Computed values

r2SCAN meta-GGA run on WDyO₄Br in P-1 finished: 4p orbital population per Br atom (occupied states) = 5.5, centroid of the occupied Br 4p PDOS (E_VBM = 0) = -1.29 eV
r2SCAN+rVV10 run on La4As3 in I-43d finished: 5d orbital population per La atom (occupied states) = 2.1, 4f orbital population per La atom (occupied states) = 0.2, lanthanum 4f band centre (filled states only, Fermi level at zero) = -1.90 eV, 4s orbital population per As atom (occupied states) = 1.5, arsenic 4s band centre (filled states only, Fermi level at zero) = -10.61 eV, 4p orbital population per As atom (occupied states) = 3.7